Computed values

| crystal | space group | case | method | remark | result |
|---|---|---|---|---|---|
| TiMoS4 | P-6m2 | -1.5% biaxial strain in the (0001) plane | PBE+D3(BJ) | - | volume 17 Å³ per atom |
| Al4HfTiO10 | Amm2, No. 38 | -2.4% (001) biaxial strain | MACE-MPA-0+D3(BJ) (machine-learned potential) | - | volume 10 Å³ per atom |
| empressite (AgTe) | - | - | DFT-PBE | - | electron effective mass 0.20 electron masses |
| orthorhombic LaVO3 | - | +1% (001) biaxial strain | DFT-PBEsol | - | magnetic moment 0.4 μB per atom |
| InGaNSb | Pmm2 | - | MACE-MPA-0 (machine-learned potential) | doubtful: it relaxed to a cell whose proportions differ from the given one's by over 8% | lowest optical phonon at the zone centre (negative if imaginary) 68.72 cm⁻¹ |
| AlNb2AsS4 | P-3m1, No. 164 | - | DFT-PBE | - | computed band gap 0.0 eV |
| Ge2ZrTiO8 | P2, No. 3 | -0.75% (001) biaxial strain | MACE-MPA-0+D3(BJ) (machine-learned potential) | - | volume 12 Å³ per atom |
| InAlPAs | P-4m2, No. 115 | - | DFT-PBEsol | - | computed smallest direct gap 0.772 eV |
| GaAlP2 | P-4m2, No. 115 | -1.2% (110) biaxial strain | DFT-PBEsol | - | lattice constant a 3.858 Å; lattice constant c 5.385 Å; density 3.288 g/cm³; mean distance to the nearest neighbour 2.352 Å; shortest distance from Al to its first shell of neighbours 2.353 Å; longest distance from Al to its first shell of neighbours 2.353 Å |
| In5GaNAs5 | Cm, No. 8 | -1.5% uniaxial strain parallel to [001] | DFT-PBEsol | - | energy relative to the unstrained cell 0.963 meV/atom; uniaxial stress, positive in tension -0.790 GPa |
| Fe2CTe | Pmc21 | - | DFT-PBE | doubtful: it includes the strain energy of another functional's geometry | formation energy 0.6 eV per atom |
| HfRu2NiSi4 | Pm, No. 6 | +1% uniaxial strain parallel to [001] | LDA (VWN) | - | density of states within about 0.2 eV of the Fermi level 0.342 states/eV per atom |